Simulation summary

Within PBEsol, F (interstitial) at the commensurate heterointerface of B20-type CoSi(001) and Ti(0001) (area per solute 1.15 nm², surface cell ratio 6:15, relative rotation 0°, residual Ti strain 3.4% / -0.5%) (remark: not checked against measurements; an idealized interface, with no sites tried inside the Ti; the partner has distorted; a lower, rearranged form isn't counted; the interface was relaxed in a higher electronic state) is found to have a ground-state-site segregation energy from an interstitial site in bulk CoSi (negative if energetically favourable) of -6.37 eV.